According to r2SCAN, CuTlTe2 (I-42d) has a density of states within about 0.2 eV of the Fermi level of 0.082 states/eV per atom. At the PBEsol level, CdGaSbS (R3m, #160) shows a volume of 26.6 Å³ per atom. According to PBEsol, Cs2PtF5 (P4/mmm, #123) has a volume of 21.8 Å³ per atom. According to SCAN, In4Al2P3As3 (P3m1, #156) has a formation energy of -0.42 eV per atom. According to r2SCAN, Co6BSiGe (P-6, #174) (spins ferromagnetic) has a magnetic moment of 0.80 μB per atom. According to LDA+U, GdCoC2 (Cc, #9) has a magnetic moment of 1.76 μB per atom. At the evGW@r2SCAN level, In5Ga3Se7S (P3m1, #156) (+0.8% biaxial strain in the (0001) plane) shows a theoretical band gap of 1.54 eV. At the r2SCAN level, Al3B5Sb5As3 (P3m1, #156) shows a density of states within about 0.4 eV of the Fermi level of 0.125 states/eV per atom. In the lab, Al (Fm-3m) shows a shear modulus of 25 GPa (approximate), a Young's modulus of 70 GPa (thin rod) and a Poisson's ratio of 0.34 (pure, soft). According to PBEsol, aluminium (Al) (Fm-3m, #225) has a density of states within about 0.2 eV of the Fermi level of 0.409 states/eV per atom, a mean Fermi velocity of 14.24 10⁵ m/s, a shear modulus (Hill average) of 31.02 GPa, a Young's modulus (Hill average) of 82.75 GPa, an energy relative to the Pm-3n structure of -78.68 meV/atom and a Poisson's ratio (Hill average) of 0.334. At the r2SCAN+rVV10 level, Li3MgCr2Pd18 (I4mm, #107) (remark: not the ground state; doubtful: it includes the strain energy of another functional's geometry) shows a formation energy of -0.23 eV per atom. According to HISS, MnAlB (C2/m, #12) (+2.4% biaxial strain in the (001) plane) has a theoretical band gap of 0.83 eV. At the RPA@r2SCAN level, dibismuth tetroxide (BiO2) (P42/mnm, #136) (started as Imma) shows a formation energy of -0.97 eV per atom.